{"formula": "single tantalum adatom on suspended monolayer MoSe₂ (1H polytype) without defects", "case": "at the transition state for passing through", "xc": "r2SCAN+rVV10", "remark": "the top is a crossing of two electronic states; the highest hop lies on one face, not in the crossing", "distance of the atom from the monolayer mid-plane [Å]": 2.82, "QB(Ta) [e]": 1.07, "μ_Ta (Hirshfeld) [μB]": 2.15, "N↑ − N↓ [μB]": 5, "nearest-neighbor Ta–Se distance [Å]": 2.40, "nearest-neighbor Ta–Mo distance [Å]": 2.85}
{"formula": "gas-phase dissociative electron attachment e⁻ + PhPO3H2 → Ph⁻ + PO(OH)2", "case": "parent molecule: phenylphosphonic acid", "xc": "PBE0-D3(BJ)//ωB97X-D3(BJ)", "remark": "not checked against measurements", "thermochemical onset at 0 K [eV]": 3.30}